DFT results

H$_{4}$La$_{2}$S$_{2}$Sr in I4/mmm, at the lattice parameters of SrAc$_{2}$S$_{2}$H$_{4}$ by DFT-r2SCAN → calculated E$_{gap}$ 1.70 eV